First-principles data

According to GGA-PBEsol, the band of the bend of CH bonded to two C and Ru (mixed with the Si-O stretch of OH bonded to Ru and Si; the 5th highest in wavenumber of 5 such; 6 modes per cell) at the reacting site before the step O-Ru(C5H5)* + H2O + H2O → O-Ru(OH)* + CpH + H2O (earlier: RuCp2 binds at O-H and loses Cp as CpH) on α-cristobalite SiO2(101) surface with 4.9 single silanol groups per nm² (A_cell = 1.6 nm²) (remark: not checked against measurements; rough, from few k-points) has a sum of the two in-plane components of the infrared intensity per cell of 190 km/mol. According to rev-vdW-DF2, the band of the O-H stretch of hydrogen-bonded OH bonded to two Zn (one mode per cell) at the reacting site before the step O-SiH2(NEt2)* + H2O → O-SiH2(OH)* + HNEt2 (earlier: SiH2(NEt2)2 binds at O-H and loses NEt2 as HNEt2) on a-InGaZnO4 surface at a coverage of 6.9 OH/nm² (A_cell = 1.2 nm²) (remark: not checked against measurements; one small patch, and a learned potential made the glass) has an infrared intensity I⊥ (per cell, field perpendicular to the surface plane) of 16 km/mol. According to r2SCAN+rVV10, the band of the rock of SiH2 bonded to two Si (mixed with the wag of H bonded to two Si; motion of the slab's own bonds; one mode per cell) at the reacting site after the step Si2H6(g) → Si2H5* + H* (at the two atoms of one dimer (bare Si and bare Si)) on clean Si(001)-2×1 (2.4 nm² cell) (remark: not checked against measurements; the product may have lower forms) has an infrared intensity I⊥ (per cell, field perpendicular to the surface plane) of 1.9 km/mol. According to GGA-PBEsol, the band of the bend of NH bonded to two Si (mixed with the rock of CH3 bonded to N; 2 modes per cell) at the reacting site after the step N-H* + Hf(NMe2)4 → N-Hf(NMe2)3* + HNMe2 on β-Si3N4(10-10) surface terminated with 4.5 NH2 and 4.5 NH per nm² (A_cell = 1.3 nm²) (remark: not checked against measurements; the product may have lower forms) has an infrared intensity I⊥ (per cell, field perpendicular to the surface plane) of 0.5 km/mol.